Simulation summary

DFT-r2SCAN gives CoIr (space group P-6m2) (periodic 3/3 multilayer) a net spin moment of 0.99 μ_B/atom.

LAK predicts that HfFeNi (space group Imma) (periodic 1/1 multilayer) has a net spin moment of 0.71 μ_B/atom.

DFT (LDA) gives Co2AuZn (space group C2/m) a net spin moment of 0.67 μ_B/atom.

WC predicts that calcite-type FeCO3 has a net spin moment of 0.80 μ_B/atom.

DFT (LDA) predicts that MnCdAsI (space group P3m1) has a net spin moment of 1.06 μ_B/atom.

DFT-PBE predicts that CoNiCu (space group P3m1) has a net spin moment of 0.74 μ_B/atom.

AM05 predicts that FeCoB2 (space group Pmn21) has a net spin moment of 0.28 μ_B/atom.

DFT-PBE predicts that Co2NiIrAl4 (space group P4/mmm) (periodic 1/1 multilayer) (remark: doubtful) has a net spin moment of 0.03 μ_B/atom.

DFT-PBE predicts that CrFeN2 (space group P3m1) has a net spin moment of 0.42 μ_B/atom.

TPSS gives ordered Zr0.5Ti0.5CrN2 (space group P4/mmm) (periodic 1/1 multilayer) a net spin moment of 0.65 μ_B/atom.

DFT-r2SCAN gives L10 NiPd (periodic 1/1 multilayer) a net spin moment of 0.60 μ_B/atom.

DFT-PBEsol predicts that Fe2NiPtB4 (space group Pm) (periodic 1/1 multilayer) has a net spin moment of 0.04 μ_B/atom.

DFT-PBE predicts that a free-standing 2D crystal of FeI2 (untwisted bilayer, I over a subsurface I site of the other layer) has a net spin moment of 1.33 μ_B/atom.

DFT-PBEsol gives Co2PtCu (space group P2/m) a net spin moment of 0.93 μ_B/atom.

PW91 gives a free-standing 2D crystal of VTe2 (bilayer, 180° twist, Te on top of Te) a net spin moment of 0.29 μ_B/atom.

DFT-PBEsol gives TiWV2O8 (space group P2) (periodic 1/1 multilayer) a net spin moment of 0.33 μ_B/atom.

DFT-PBEsol predicts that L21 Co2MnTi has a net spin moment of 1.23 μ_B/atom.

PW91 gives RuIrCo (space group P3m1) (remark: doubtful) a net spin moment of 0.43 μ_B/atom.

TPSS predicts that Fe2MnCoB4 (space group Pm) (periodic 2/2 multilayer) has a net spin moment of 0.55 μ_B/atom.

DFT-HSE06 predicts that a free-standing 2D crystal of CoCl2 (2L, θ = 180°, Cl aligned over a deeper Cl atom) has a net spin moment of 1.00 μ_B/atom.

DFT-PBE predicts that Fe4Co2AgAu (space group Pmmm) (1 + 1 superlattice) has a net spin moment of 1.76 μ_B/atom.

DFT (LDA) predicts that WRu2Co (space group P-6m2) has a net spin moment of 0.26 μ_B/atom.

vdW-DF-C09 gives a free-standing 2D crystal of CrPCl (parallel bilayer, P-on-Cl stacking) a net spin moment of 0.67 μ_B/atom.

DFT-PBEsol predicts that CoPdNi (space group P3m1) has a net spin moment of 0.90 μ_B/atom.

DFT (LDA) gives CuNiMnIn (space group P4/nmm) (periodic 1/1 multilayer) a net spin moment of 0.95 μ_B/atom.

DFT-HSE06 gives a free-standing 2D crystal of VS2 a net spin moment of 0.33 μ_B/atom.

DFT-PBE gives CoRh (space group P4/mmm) (1 + 1 superlattice) a net spin moment of 1.04 μ_B/atom.

rev-vdW-DF2 gives a free-standing 2D crystal of FeBr2 (2L, θ = 180°, Br aligned over a deeper Br atom) a net spin moment of 1.33 μ_B/atom.

DFT-PBE predicts that MnCrNi2As2 (space group Pmm2) (1 + 1 superlattice) has a net spin moment of 0.76 μ_B/atom.

DFT-PBEsol gives Fe2CoRhN (space group P4/mmm) (periodic 1/1 multilayer) a net spin moment of 1.43 μ_B/atom.

LDA+U predicts that a sheet of CoBr2 (two layers, turned 180°, Br over a deeper Br) has a net spin moment of 1.00 μ_B/atom.

vdW-DF2 gives MnPtPdNi (space group Pmmm) a net spin moment of 1.17 μ_B/atom.